Calculated properties

DFT (PBEsol) gives Mg2Co3Ti2 (space group R3m) (cell parameters taken from Ti2Co3Al2) a net moment of 0.19 μB per atom.
r2SCAN meta-GGA predicts that Ni2SSe (space group P-4m2) (on the lattice of Pt2SSe) (remark: doubtful) has a net moment of 0.18 μB per atom.